Calculated properties

DFT (r2SCAN) gives Pb5Sn2S7 (space group Immm) an atomic volume of 26.1 A^3/atom.
DFT (r2SCAN) predicts that tetragonal Ni3Pt2Fe3Mn2 (space group P4/mmm) (remark: not the ground state) has a density of electronic states g(E) within roughly 0.2 eV on either side of the Fermi level of 0.588 states/eV per atom, a DOS spin polarization near E_F of -49.81 % and a largest local magnetic moment (spin contribution) of 3.733 μ_B.